Calculated properties

| Crystal | Case | Theory | Remark | net per-cycle N growth at 400 °C [atoms/nm²] | net per-cycle Ti growth at 400 °C [atoms/nm²] |
|---|---|---|---|---|---|
| thermal ALD of TiN on N/Ti-terminated TiN(100) from Ti(CH3)2Cp2, then N2H4 | doses: 10 Pa for 2 s then 100 Pa for 10 s, with 5 s purges | a mean-field microkinetic model on rev-vdW-DF2 (worse than guessing on published processes) | this model missed its lab check; the model lacks some of a nitride's states, so a lack of growth may be false; the model has no sink for the precursor's carbon, so any that stays limits growth; self-limited growth | 2.3 | 2.3 |